Calculated properties

* NH₃* on hfac-precovered Ru(0001) (1.3 hfac/nm²), 1.59 nm² cell, hfac: hexafluoroacetylacetonate: optB88-vdW//rev-vdW-DF2 (remark: the same calculation in rev-vdW-DF2 missed its lab check on clean surfaces) Ead (negative = bound) -1.65 eV
* Ti(OiPr)4 adsorbed on hydroxylated β-Ga2O3(010), with 5.8 terminal OH and 5.8 bridging OH per nm², intact molecule, surface coverage 0.49 nm^-2: RPBE-D3//r²SCAN+rVV10 (remark: not checked against measurements) energy of adsorption, negative when adsorption is favorable -1.51 eV
* MoF6 adsorbed on bare InP(110), coverage 0.68 per nm², intact: r²SCAN+rVV10 (remark: this method missed its lab check) energy of adsorption, negative when adsorption is favorable -1.12 eV
* Ni(iPr-amd)2 adsorbed on Al/Ni-terminated NiAl(110) precovered with 0.6 iPr-amd per nm², 1.64 nm² cell, iPr-amd: N,N'-diisopropylacetamidinate: rev-vdW-DF2 (remark: this method missed its lab check on clean surfaces; the layer rearranges into a higher form than its reference, and a lower one may exist) Ead (negative = bound) -1.64 eV, change in E_ads with respect to the pristine surface (positive = less strongly bound) 0.43 eV
* Ti(NMe2)4 adsorbed on Si0.5Ge0.5(100), with OH on each dimer's Si and H on its Ge, on alternate sides of the row, intact molecule, surface coverage 0.82 nm^-2: ωB97M-V//r²SCAN+rVV10 (remark: not checked against measurements; one random arrangement of the alloy) energy of adsorption, negative when adsorption is favorable -1.03 eV
* AlH2F adsorbed on Al-terminated Ni2Al3(10-11): optB88-vdW//rev-vdW-DF2 (remark: the same calculation in rev-vdW-DF2 missed its lab check) Ead (negative = bound) -2.33 eV, energy of formation from Al(s), HF(g) and H₂(g) -3.00 eV
* octafluorocyclobutane adsorbed on bare hexagonal La2O3(0001), coverage 0.83 per nm², intact: RPBE-D3//r²SCAN+rVV10 (remark: not checked against measurements) energy of adsorption, negative when adsorption is favorable -0.26 eV
* SiH3CH3 adsorbed on Si/Ti-terminated C54-TiSi2(131) (axes a < b < c): RPBE//rev-vdW-DF2 (remark: the same calculation in rev-vdW-DF2 missed its lab check) Ead (negative = bound) -0.38 eV, ΔEf (vs. CH₄(g), SiH₄(g), H₂(g)) -0.06 eV